crystal & symmetry & case & functional & remark & formation energy at the VBM for charge state +1 [eV] & formation energy at the VBM for charge state 0 [eV] & formation energy at the VBM for charge state -1 [eV] & formation energy at the VBM for charge state -2 [eV] & midgap formation energy [eV] \\
\hline
ordered Mg0.125Zn0.875Se & F-43m, No. 216 & Pd_Zn, ordered alloy, 4-fold Se-coordinated 4b site, mean host bond length 2.47 Å, optimal growth conditions for incorporation on this site, μ(Pd) = -0.17 eV and μ(Zn) = -1.09 eV with respect to the elements & r²SCAN with HSE06 band edges & not checked against measurements & 1.00 & 1.59 & 3.06 & 5.58 & 1.59 \\